Relaxed structures from a DFT study of Mg on Al's site at the Al core of the 30° Shockley partial in AlAs (F-43m)

They can include metastable forms and reference structures, such as a clean host or a free molecule. Learned potentials proposed many of the starting structures, and made any amorphous part.

The defect in the dipole's cell (Al287As288Mg, charge +2, net moment 1 μB), relaxed in r2SCAN:
576
Lattice="21.4726 -19.6914 0.9582 20.3661 19.6914 -0.876 0 0 16.0645" pbc="T T T"
As 12.512 9.411 -0.368
Al 14.848 10.221 -0.255
Al 28.765 10.239 -0.314
As 17.217 6.14 -0.198
As 24.183 6.133 -0.159
Al 19.539 6.952 -0.163
Al 26.488 6.959 -0.212
As 19.512 9.409 -0.187
As 26.462 9.41 -0.228
Al 21.831 10.224 -0.18
As 14.875 12.689 -0.241
As 21.833 12.682 -0.155
Al 17.209 13.503 -0.168
Al 24.147 13.499 -0.181
As 21.94 2.854 -0.071
Al 17.286 3.686 -0.127
Al 24.243 3.678 -0.089
As 17.274 15.967 -0.095
As 24.169 15.957 -0.112
Al 19.61 16.804 -0.063
Al 15.241 0.416 0.047
As 12.996 -0.46 0.129
As 19.762 -0.416 0.063
As 26.68 -0.429 0.098
Al 22.068 0.4 0.056
As 17.59 -3.687 0.205
As 24.57 -3.703 0.219
Al 19.9 -2.871 0.176
Al 13.016 -2.922 0.281
Al 26.888 -2.885 0.259
As 29.333 -6.971 0.4
As 31.672 -3.623 0.405
Al 10.743 -6.305 0.461
Al 31.66 -6.116 0.493
As 10.779 -3.895 0.467
As 8.401 -7.013 0.589
Al 6.102 -2.901 0.704
Al 34.033 -2.859 0.786
As 6.15 -0.429 0.842
Al 3.912 0.443 0.942
As 41.273 -0.423 1.035
As 34.222 -0.381 1.086
Al 38.98 0.419 1.081
As 4.238 2.885 1.195
Al 6.599 3.682 1.268
Al 34.574 3.773 1.438
As 6.654 6.142 1.374
As 34.59 6.212 1.493
Al 9 6.924 1.56
Al 11.345 10.247 1.618
As 11.441 2.817 1.667
As 32.251 3.053 1.663
As 13.707 6.135 1.716
Al 29.935 7.042 1.679
As 29.933 9.476 1.686
As 9.596 -0.615 1.752
Al 13.764 3.676 1.791
As 27.653 6.157 1.794
Al 16.038 6.95 1.795
Al 23.019 6.95 1.848
As 16.021 9.411 1.764
As 22.99 9.406 1.827
Al 18.349 10.225 1.818
Al 25.302 10.223 1.789
As 18.365 12.687 1.842
As 25.297 12.677 1.812
As 18.458 2.861 1.906
As 25.408 2.86 1.929
Al 20.772 3.678 1.925
Al 27.697 3.703 1.859
As 20.705 6.133 1.854
Al 20.688 13.507 1.862
As 20.741 15.968 1.937
Al 23.062 16.803 1.922
Al 21.085 -15.982 2.147
As 16.31 -0.414 2.111
As 23.233 -0.427 2.082
As 30.11 -0.428 2.077
Al 11.787 0.403 2.056
Al 18.613 0.41 2.072
Al 25.521 0.407 2.077
Al 32.252 0.68 2.095
As 18.764 -16.813 2.174
As 21.146 -13.524 2.235
Al 23.471 -12.708 2.25
As 21.074 -3.694 2.194
Al 16.439 -2.869 2.216
Al 23.387 -2.881 2.207
Al 16.538 -12.677 2.29
As 16.532 -10.227 2.324
As 23.491 -10.247 2.283
Al 18.848 -9.416 2.281
Al 25.818 -9.438 2.331
As 18.82 -6.962 2.27
As 25.809 -6.975 2.309
Al 14.182 -6.159 2.349
Al 21.136 -6.15 2.258
As 14.141 -3.702 2.309
As 28.095 -3.695 2.302
Al 28.136 -6.163 2.383
Al 9.563 -3.015 2.393
Al 30.422 -2.871 2.357
As 30.494 -10.288 2.478
Al 11.892 -9.437 2.461
As 11.88 -6.994 2.494
As 32.837 -6.961 2.527
Al 7.238 -6.205 2.61
Al 35.18 -6.174 2.711
As 7.253 -3.756 2.662
Al 7.5 0.414 2.73
As 35.236 -3.702 2.777
Al 37.596 -2.895 2.874
As 2.844 -0.424 2.958
Al 0.557 0.422 3.002
As 37.809 -0.433 3.06
Al 35.537 0.42 3.09
As 7.82 2.822 3.262
As 35.684 2.878 3.405
Al 33.437 7.011 3.524
Al 10.19 3.586 3.609
As 10.182 6.07 3.597
As 12.513 9.409 3.649
Al 31.104 3.851 3.687
As 31.104 6.271 3.67
Al 12.511 6.931 3.701
Al 28.771 10.259 3.709
As 14.944 2.856 3.84
As 17.211 6.132 3.819
Al 26.49 6.969 3.804
As 19.513 9.409 3.83
As 26.467 9.422 3.79
Al 14.847 10.224 3.76
Al 21.833 10.227 3.837
As 14.869 12.694 3.772
Al 17.205 13.503 3.849
Al 24.162 13.51 3.835
As 21.946 2.858 3.946
As 28.866 2.881 3.866
Al 17.274 3.674 3.894
Al 24.247 3.685 3.928
As 24.186 6.139 3.859
Al 19.535 6.949 3.854
As 21.844 12.688 3.861
As 17.261 15.967 3.925
As 24.216 15.974 3.903
Al 19.596 16.8 3.954
As 22.226 -16.81 4.149
As 19.795 -0.419 4.08
As 26.689 -0.429 4.106
Al 15.085 0.409 4.084
Al 22.089 0.405 4.08
Al 28.962 0.422 4.075
Al 17.629 -15.975 4.198
Al 24.559 -15.983 4.168
As 17.608 -3.694 4.22
As 24.573 -3.7 4.235
Al 19.913 -2.874 4.195
As 12.748 -0.428 4.192
As 17.674 -13.518 4.283
As 24.628 -13.524 4.261
Al 19.994 -12.697 4.251
Al 26.962 -12.714 4.33
As 20.003 -10.239 4.286
Al 15.378 -9.42 4.344
Al 22.325 -9.426 4.288
As 15.354 -6.97 4.34
As 22.306 -6.967 4.273
Al 24.629 -6.16 4.303
Al 17.663 -6.149 4.28
Al 12.957 -2.881 4.301
Al 26.892 -2.883 4.278
As 13.07 -10.245 4.434
As 26.994 -10.248 4.352
As 29.339 -6.96 4.414
As 31.697 -3.617 4.415
Al 29.329 -9.441 4.461
Al 10.687 -6.141 4.486
Al 31.669 -6.116 4.505
As 10.644 -3.654 4.498
As 8.392 -6.985 4.61
Al 6.174 -2.899 4.715
Al 34.071 -2.888 4.782
As 6.436 -0.434 4.809
Al 4.097 0.413 4.929
As 34.382 -0.435 5.098
As 41.219 -0.426 5.059
Al 38.936 0.423 5.103
Al 32.238 0.679 5.082
As 4.268 2.869 5.202
Al 6.617 3.673 5.267
Al 34.592 3.781 5.436
As 6.664 6.138 5.378
As 34.597 6.217 5.512
Al 9.005 6.927 5.569
Al 11.346 10.25 5.633
As 11.397 2.787 5.708
As 32.285 3.027 5.652
As 13.695 6.117 5.736
Al 29.943 7.025 5.697
As 29.936 9.463 5.701
Al 13.741 3.652 5.817
As 27.655 6.158 5.808
Al 16.029 6.941 5.811
As 16.017 9.405 5.778
As 22.987 9.406 5.844
Al 18.346 10.222 5.833
Al 25.299 10.22 5.806
As 25.29 12.673 5.834
As 18.461 2.862 5.919
As 25.411 2.86 5.945
Al 20.774 3.68 5.939
Al 27.696 3.706 5.863
As 20.705 6.135 5.87
Al 23.017 6.951 5.863
As 18.364 12.685 5.855
Al 20.689 13.507 5.875
As 20.744 15.969 5.945
Al 23.066 16.808 5.924
As 16.324 -0.421 6.064
As 23.252 -0.423 6.109
As 30.261 -0.378 6.072
Al 18.619 0.409 6.057
Al 25.548 0.407 6.101
As 18.757 -16.811 6.191
Al 21.08 -15.978 6.165
As 21.081 -3.691 6.217
Al 16.438 -2.875 6.215
Al 23.395 -2.878 6.227
As 21.143 -13.52 6.251
Al 16.544 -12.673 6.307
Al 23.468 -12.698 6.267
As 16.535 -10.224 6.346
As 23.493 -10.238 6.299
Al 18.851 -9.414 6.301
Al 25.822 -9.429 6.35
As 18.823 -6.959 6.292
As 25.819 -6.964 6.325
Al 14.185 -6.167 6.348
Al 21.14 -6.148 6.277
As 14.14 -3.712 6.286
As 28.12 -3.678 6.313
Al 11.659 0.389 6.275
Al 11.893 -9.446 6.441
As 11.882 -7.004 6.439
Al 28.148 -6.15 6.399
Al 30.447 -2.84 6.357
As 30.496 -10.285 6.491
As 32.837 -6.957 6.544
Al 7.231 -6.212 6.641
Al 9.536 -3.01 6.631
Al 35.181 -6.176 6.732
As 7.229 -3.768 6.718
As 35.236 -3.702 6.804
Al 37.592 -2.89 6.899
As 2.87 -0.416 6.903
Al 0.576 0.423 6.972
Al 7.368 0.439 6.953
As 37.781 -0.424 7.099
Al 35.515 0.468 7.137
As 9.541 -0.606 7.254
As 7.781 2.857 7.299
As 35.681 2.907 7.425
Al 33.436 7.025 7.54
Al 10.166 3.605 7.638
As 10.174 6.083 7.614
Al 31.107 3.787 7.683
As 31.122 6.223 7.679
Al 12.507 6.935 7.718
As 12.512 9.413 7.664
Al 28.764 10.241 7.722
As 17.215 6.142 7.835
Al 26.486 6.959 7.821
As 19.51 9.411 7.847
As 26.461 9.41 7.805
Al 14.849 10.222 7.775
As 14.875 12.69 7.787
As 14.966 2.858 7.853
As 28.858 2.895 7.882
Al 17.284 3.687 7.907
Al 24.244 3.681 7.943
As 24.181 6.135 7.874
Al 19.537 6.953 7.87
Al 21.83 10.225 7.854
As 21.831 12.683 7.879
Al 17.209 13.505 7.864
Al 24.145 13.5 7.852
As 17.273 15.971 7.939
As 24.168 15.958 7.922
As 21.941 2.856 7.961
Al 19.611 16.805 7.968
As 19.763 -0.416 8.097
As 26.764 -0.42 8.111
Al 15.238 0.416 8.08
Al 22.069 0.402 8.092
Al 29.044 0.459 8.057
As 22.233 -16.81 8.157
Al 17.635 -15.969 8.219
Al 24.567 -15.984 8.172
As 17.591 -3.687 8.237
Al 19.901 -2.87 8.209
As 12.994 -0.461 8.162
As 17.678 -13.513 8.301
As 24.631 -13.525 8.267
Al 19.997 -12.694 8.269
Al 26.968 -12.723 8.34
As 20.008 -10.237 8.303
Al 22.33 -9.422 8.305
As 22.315 -6.963 8.29
Al 24.638 -6.152 8.319
Al 17.653 -6.144 8.297
As 24.591 -3.691 8.25
Al 13.015 -2.923 8.313
Al 26.915 -2.878 8.294
As 26.996 -10.254 8.366
Al 15.368 -9.414 8.362
As 15.339 -6.961 8.359
As 29.338 -6.961 8.431
As 31.687 -3.616 8.432
As 13.051 -10.22 8.45
Al 29.329 -9.443 8.477
Al 10.742 -6.305 8.493
Al 31.667 -6.116 8.523
As 10.778 -3.896 8.5
As 8.4 -7.012 8.624
Al 6.101 -2.9 8.738
Al 34.053 -2.897 8.808
As 6.149 -0.428 8.876
Al 3.911 0.444 8.976
As 34.323 -0.424 9.106
As 41.275 -0.421 9.063
Al 38.985 0.425 9.106
As 4.237 2.886 9.228
Al 6.599 3.683 9.3
As 6.654 6.143 9.405
Al 34.604 3.785 9.472
As 34.594 6.22 9.527
Al 32.273 0.669 9.642
Al 9 6.925 9.591
As 11.441 2.817 9.699
As 32.278 3.049 9.703
As 13.706 6.136 9.748
Al 29.947 7.019 9.7
As 29.938 9.458 9.71
Al 11.344 10.25 9.651
As 9.596 -0.615 9.786
Al 13.763 3.677 9.824
As 27.658 6.155 9.823
Al 16.036 6.953 9.828
As 16.019 9.414 9.798
Al 25.301 10.223 9.821
As 25.296 12.677 9.844
As 18.457 2.862 9.937
Al 27.697 3.703 9.898
As 20.705 6.134 9.887
Al 23.018 6.951 9.881
As 22.989 9.407 9.859
Al 18.347 10.227 9.851
As 18.361 12.69 9.876
Al 20.686 13.509 9.896
As 25.412 2.857 9.956
Al 20.772 3.679 9.956
As 20.737 15.97 9.971
Al 23.059 16.804 9.956
As 16.308 -0.414 10.143
As 23.261 -0.423 10.102
As 30.199 -0.407 10.145
Al 11.786 0.403 10.089
Al 18.611 0.41 10.103
Al 25.56 0.405 10.094
As 18.764 -16.808 10.209
Al 21.086 -15.979 10.18
As 21.081 -3.69 10.224
Al 16.439 -2.87 10.247
Al 23.396 -2.878 10.236
As 21.148 -13.521 10.267
Al 16.544 -12.673 10.325
Al 23.474 -12.705 10.281
As 23.495 -10.243 10.315
Al 18.851 -9.414 10.314
As 18.824 -6.959 10.301
As 25.818 -6.967 10.341
Al 21.14 -6.147 10.288
As 14.14 -3.704 10.34
As 28.12 -3.682 10.338
As 16.534 -10.224 10.356
Al 25.823 -9.433 10.364
Al 14.181 -6.161 10.38
Al 28.147 -6.155 10.419
Al 9.563 -3.015 10.425
Al 30.457 -2.876 10.405
As 30.494 -10.287 10.509
Al 11.893 -9.442 10.491
As 11.88 -6.999 10.524
As 32.834 -6.957 10.562
Al 7.237 -6.205 10.643
Al 35.181 -6.181 10.744
As 7.252 -3.755 10.695
As 35.237 -3.714 10.813
Al 7.499 0.414 10.763
Al 37.59 -2.889 10.908
As 2.839 -0.423 10.99
Al 0.551 0.422 11.036
As 37.812 -0.424 11.079
Al 35.549 0.454 11.156
As 7.82 2.822 11.295
As 35.679 2.905 11.458
Al 10.189 3.587 11.641
As 10.181 6.07 11.629
Al 33.438 7.01 11.564
As 31.11 6.247 11.69
Al 12.51 6.932 11.734
As 12.511 9.41 11.681
Al 28.775 10.25 11.734
Al 31.095 3.82 11.758
Al 26.493 6.966 11.836
As 26.469 9.419 11.819
Al 14.845 10.227 11.795
As 14.865 12.696 11.811
As 14.944 2.856 11.871
As 28.854 2.88 11.906
Al 17.274 3.675 11.926
As 17.21 6.133 11.851
As 24.189 6.137 11.888
Al 19.534 6.95 11.887
As 19.512 9.409 11.862
Al 21.832 10.228 11.87
As 21.843 12.689 11.894
Al 17.2 13.507 11.883
Al 24.161 13.511 11.867
As 24.216 15.975 11.935
As 21.947 2.857 11.974
Al 24.249 3.682 11.958
As 17.253 15.972 11.96
Al 19.59 16.802 11.989
As 19.8 -0.419 12.104
As 26.712 -0.428 12.123
Al 15.084 0.408 12.116
Al 22.097 0.404 12.098
Al 28.989 0.434 12.149
As 22.223 -16.81 12.182
Al 17.629 -15.969 12.237
Al 24.557 -15.984 12.2
Al 19.914 -2.873 12.224
As 12.748 -0.429 12.225
As 17.679 -13.512 12.318
As 24.627 -13.525 12.293
Al 19.997 -12.695 12.283
As 20.005 -10.237 12.319
Al 22.326 -9.425 12.319
As 22.306 -6.966 12.304
Al 24.629 -6.16 12.335
Al 17.664 -6.148 12.311
As 17.609 -3.694 12.251
As 24.576 -3.699 12.264
Al 12.957 -2.882 12.333
Al 26.896 -2.885 12.314
Al 26.961 -12.716 12.362
As 26.993 -10.251 12.384
Al 15.378 -9.42 12.378
As 15.354 -6.97 12.371
As 29.338 -6.964 12.449
As 13.069 -10.246 12.465
Al 29.328 -9.443 12.493
Al 10.688 -6.144 12.517
Al 31.666 -6.109 12.544
As 10.644 -3.656 12.53
As 31.701 -3.614 12.473
As 8.394 -6.992 12.638
Al 6.173 -2.899 12.748
Al 34.09 -2.877 12.826
As 6.434 -0.434 12.842
Al 4.094 0.412 12.962
As 34.415 -0.457 13.086
As 41.21 -0.424 13.094
Al 38.922 0.419 13.141
As 4.267 2.868 13.234
Al 6.616 3.672 13.299
As 6.662 6.136 13.41
Al 34.57 3.81 13.5
As 34.609 6.243 13.553
Al 9.004 6.925 13.601
As 11.398 2.787 13.74
As 32.275 3.107 13.718
Al 29.949 7.018 13.725
As 29.938 9.458 13.727
Al 11.344 10.25 13.667
Mg 32.295 0.619 13.836
Al 13.741 3.651 13.849
As 13.695 6.117 13.768
As 27.657 6.157 13.839
Al 16.029 6.942 13.844
As 16.017 9.405 13.811
Al 25.301 10.219 13.836
As 18.463 2.861 13.95
Al 27.691 3.705 13.911
As 20.707 6.133 13.901
Al 23.02 6.949 13.894
As 22.989 9.404 13.874
Al 18.346 10.223 13.865
As 18.363 12.686 13.886
As 25.292 12.671 13.864
Al 20.688 13.507 13.907
As 25.406 2.856 13.975
Al 20.776 3.678 13.969
As 20.743 15.969 13.977
Al 23.064 16.808 13.956
As 16.327 -0.421 14.094
As 23.245 -0.426 14.13
Al 18.623 0.409 14.085
Al 25.541 0.402 14.119
As 18.751 -16.814 14.228
Al 21.074 -15.982 14.199
As 21.078 -3.691 14.247
Al 16.439 -2.875 14.246
As 30.087 -0.463 14.172
As 21.139 -13.525 14.284
Al 16.551 -12.66 14.343
Al 23.463 -12.705 14.299
As 23.485 -10.247 14.331
Al 18.854 -9.409 14.333
As 18.823 -6.955 14.323
Al 21.14 -6.147 14.308
As 14.141 -3.712 14.317
Al 23.391 -2.881 14.255
Al 11.659 0.389 14.307
As 16.539 -10.213 14.379
Al 25.813 -9.444 14.382
As 25.8 -6.984 14.358
Al 14.185 -6.166 14.38
Al 28.126 -6.18 14.434
As 28.081 -3.724 14.352
Al 30.394 -2.874 14.409
As 30.494 -10.288 14.523
Al 11.893 -9.446 14.474
As 11.882 -7.004 14.471
As 32.833 -6.959 14.58
Al 7.233 -6.216 14.67
As 7.231 -3.771 14.749
Al 9.537 -3.011 14.662
Al 35.175 -6.173 14.774
As 35.224 -3.703 14.858
Al 37.58 -2.889 14.937
As 2.866 -0.416 14.936
Al 0.57 0.421 15.006
Al 7.369 0.438 14.985
As 37.773 -0.427 15.149
Al 35.494 0.438 15.157
As 9.541 -0.606 15.285
As 7.782 2.857 15.331
As 35.671 2.89 15.462
As 10.173 6.083 15.647
Al 33.427 7.032 15.578
Al 10.167 3.604 15.671
Al 31.097 3.825 15.718
As 31.104 6.257 15.734
Al 12.507 6.934 15.75
As 14.967 2.858 15.885
As 28.853 2.887 15.917
Al 28.948 0.434 16.099
As 22.231 -16.812 16.19
Al 24.565 -15.987 16.205
Al 17.619 -15.976 16.253
As 17.675 -13.518 16.335
As 24.629 -13.528 16.3
Al 19.993 -12.699 16.303
As 20.004 -10.241 16.336
Al 22.325 -9.428 16.338
As 22.305 -6.97 16.323
Al 17.653 -6.143 16.329
Al 26.966 -12.727 16.373
As 26.992 -10.26 16.399
Al 15.368 -9.41 16.395
As 15.339 -6.958 16.392
Al 24.627 -6.162 16.352
As 13.05 -10.213 16.486
Al 29.326 -9.449 16.51
